Simulation summary

SrMgO2 (P3121)
functional: DFT-HSE06
electron effective mass m*: 0.40 m₀

Hf2ZrTiS8 (Pm)
functional: GLLB-SC
remark: doubtful
electron effective mass m*: 0.76 m₀

In₂TlCs₃O₆ (No. 12)
functional: TM
electron effective mass m*: 0.31 m₀

HgZn4SSe4 (R3m)
functional: DFT-r2SCAN
electron effective mass m*: 0.10 m₀